[RPBE on r2SCAN geometries] Be on W's site in amorphous W64B20N16, mean over sites (remark: not checked against measurements; a learned potential made the glass; sites were chosen for an easy hop of the host's atom): impurity–vacancy binding energy with a neighboring V_W (positive values mean attraction) = 0.03 eV, E_m into a neighbouring V_W = 0.17 eV, vacancy-hop activation energy relative to W self-diffusion (migration barrier difference minus binding energy) = -0.61 eV